Calculated properties

With DFT (r2SCAN), we obtain for Pt6RhTi2 (C2/m, monoclinic) a ρλ along the worst axis of 16.7 ×10⁻¹⁶ Ω m².

With DFT (r2SCAN), we obtain for GaFe6B2 (Immm, orthorhombic) a ρλ along the worst axis of 20.7 ×10⁻¹⁶ Ω m² and a charge-current spin polarization P_j of 60 %.

Calculations on Ag2PdMg3Y3 (P-62m, hexagonal) with DFT (r2SCAN) yield a ρλ along the worst axis of 23.4 ×10⁻¹⁶ Ω m².

With DFT (r2SCAN), we obtain for YSc4Ni5 (P4/mmm) a ρλ along the worst axis of 25.8 ×10⁻¹⁶ Ω m².

With DFT (r2SCAN), we obtain for Sn2MnHf6 (P-62m, hexagonal) a ρλ along the worst axis of 48.5 ×10⁻¹⁶ Ω m² and a charge-current spin polarization P_j of 18 %.

With DFT (r2SCAN), we obtain for PtNi2Sc6 (Immm, orthorhombic) a ρλ along the worst axis of 37.6 ×10⁻¹⁶ Ω m².

Calculations on Pt2LaAs2 (I4/mmm, tetragonal) with DFT (r2SCAN) yield a ρλ along the worst axis of 18.9 ×10⁻¹⁶ Ω m².

With DFT (r2SCAN), we obtain for Ga3Ni (Cmcm, orthorhombic) a ρλ along the worst axis of 15.1 ×10⁻¹⁶ Ω m².

Calculations on Ga3Ru4Mo (I4/mmm, tetragonal) with DFT (r2SCAN) yield a ρλ along the worst axis of 26.0 ×10⁻¹⁶ Ω m².

Calculations on CoFeHfSc (P4mm, tetragonal) with DFT (r2SCAN) yield a ρλ along the worst axis of 25.4 ×10⁻¹⁶ Ω m² and a charge-current spin polarization P_j of 25 %.

Calculations on ScPdLaTe3 (P21/m, monoclinic) with r²SCAN+rVV10 yield a ρλ along the worst axis of 713 ×10⁻¹⁶ Ω m².

Calculations on Ir3U2Si5 (Ibam, orthorhombic) with DFT (r2SCAN) yield a ρλ along the worst axis of 61.3 ×10⁻¹⁶ Ω m².

Calculations on Ca2Rh2In3 (C2/m) with DFT (r2SCAN) yield a ρλ along the worst axis of 32.5 ×10⁻¹⁶ Ω m².

With DFT (r2SCAN), we obtain for La2Pd3 (Cmce) a ρλ along the worst axis of 31.6 ×10⁻¹⁶ Ω m².

Calculations on Al10Rh2La (Cmcm, orthorhombic) with DFT (r2SCAN) yield a ρλ along the worst axis of 38.4 ×10⁻¹⁶ Ω m².

Calculations on SnZnBa (P63/mmc, hexagonal) with DFT (r2SCAN) yield a ρλ along the worst axis of 201 ×10⁻¹⁶ Ω m².

Calculations on Al2Pd3Mg2 (R-3m, rhombohedral) with DFT (r2SCAN) yield a ρλ along the worst axis of 16.7 ×10⁻¹⁶ Ω m².

With DFT (r2SCAN), we obtain for AlRhSc (Imma, orthorhombic) a ρλ along the worst axis of 18.5 ×10⁻¹⁶ Ω m².

Calculations on Mg2Sr2Ba3 (R-3m, rhombohedral) with DFT (r2SCAN) yield a ρλ along the worst axis of 52.8 ×10⁻¹⁶ Ω m².

With DFT (r2SCAN), we obtain for Pt2LaCa (Amm2, orthorhombic) a ρλ along the worst axis of 20.8 ×10⁻¹⁶ Ω m².

Calculations on FePt5Ga2 (Cmmm) with DFT (r2SCAN) yield a ρλ along the worst axis of 37.4 ×10⁻¹⁶ Ω m².

Calculations on Ga2Ir3Ba (P6/mmm, hexagonal) with DFT (r2SCAN) yield a ρλ along the worst axis of 19.4 ×10⁻¹⁶ Ω m².

Calculations on Al2Ir2NiCrZr2 (P-4m2, tetragonal) with DFT (r2SCAN) yield a ρλ along the worst axis of 344 ×10⁻¹⁶ Ω m² and a charge-current spin polarization P_j of 99 %.

Calculations on Ta5Ge3 (I4/mcm, tetragonal) with DFT (r2SCAN) yield a ρλ along the worst axis of 17.8 ×10⁻¹⁶ Ω m².